Compound; Symmetry; Case; Theory; Remark; Result
Al4TeSeS2; P3m1; Zn substituting for Al (site 3 of 4), 1 in 16; PBE+D3(BJ); -; "lattice constant a 3.680 Å; lattice constant c 16.34 Å; mean distance from the doped site to its 4 nearest neighbours 2.617 Å; change in volume per atom -1.320 %"
fcc cobalt; -; Sn at a substitutional site, 1 in 27; DFT (r2SCAN); doubtful; substitution energy 1.20 eV
VNbSe4; No. 187; -; DFT (PBE); -; "density of states within about 0.4 eV of the Fermi level 0.577 states/eV per atom; spin polarisation near the Fermi level -12.84 %; largest spin moment on one atom 1.097 μB"
WMoSSe3; No. 8; two-dimensional crystal, 2 layers; r²SCAN+rVV10; doubtful; ionization potential 5.50 eV